compound & case & method & result \\
\hline
wurtzite Zn0.67Mg0.33O with Sc on 12.5% of the cation sites and compensating vacancies on 6.25% of the cation sites & stress-free, one quasi-random Zn23Mg16Sc6O48 cell & r²SCAN+rVV10 & mean Bader charge on Zn atoms 1.28 e; mean Bader charge on Mg atoms 1.74 e; mean Bader charge on Sc atoms 2.04 e; mean Bader charge on O atoms -1.45 e \\
planar-constrained hexagonal h-ZnO with 8.33% of the cations replaced by Be & epitaxial constraint: wurtzite-phase (0001), biaxial strain -2%, single quasirandom configuration, Zn44Be4O48 & r²SCAN+rVV10 & mean Bader charge on Zn atoms 1.29 e; mean Bader charge on Be atoms 1.75 e; mean Bader charge on O atoms -1.33 e \\
layered hexagonal Zn0.67Mg0.33O with Ce donors on 2.08% of the cation sublattice and compensating metal-site vacancies on 2.08% of it, flat layers imposed & zero stress, one Zn30Mg16CeO48 special quasirandom structure (SQS) & r²SCAN+rVV10 & mean Bader charge on Zn atoms 1.30 e; mean Bader charge on Mg atoms 1.74 e; mean Bader charge on Ce atoms 2.27 e; mean Bader charge on O atoms -1.44 e \\
wurtzite ZnO doped with Sc (12.5% of cation sites), charge-compensated by cation vacancies (6.25% of cation sites) & zero stress, one Zn39Sc6O48 special quasirandom structure (SQS) & r²SCAN+rVV10 & mean Bader charge on Zn atoms 1.29 e; mean Bader charge on Sc atoms 2.04 e; mean Bader charge on O atoms -1.30 e \\
planar-constrained hexagonal h-ZnO with 25% of the cations replaced by Be & epitaxial constraint: wurtzite-phase (0001), biaxial strain -1%, single quasirandom configuration, Zn36Be12O48 & r²SCAN+rVV10 & mean Bader charge on Zn atoms 1.30 e; mean Bader charge on Be atoms 1.75 e; mean Bader charge on O atoms -1.41 e \\